Simulation summary

- wurtzite ZnO (P63mc, No. 186), Ga–Na defect pair (Ga_Zn–Na_Zn), charge 0, C1 symmetry, further mode above the host's phonon bands: the 2nd highest of 2 calculated, largest on an O with 1 Ga and 3 Zn as neighbours: DFT-r2SCAN (remark: the defect has a further local mode, which wasn't calculated) harmonic frequency ω 605 cm-1
- monoclinic HfO2 (P21/c), C on O's site next to a vacancy of O, on the O site with 4 Hf neighbours at a mean 2.20 Å and the O site with 4 Hf neighbours at a mean 2.20 Å, net spin 1 μB at charge -1 and 0 μB at charge -2, in a metastable form at charge -1: DFT-HSE06 (remark: such barriers missed their lab check, and real ones can be far lower) electron capture barrier Eb (classical, CCD, initial charge state q = -1) 0.07 eV, Marcus barrier for electron capture in charge state -1 0.06 eV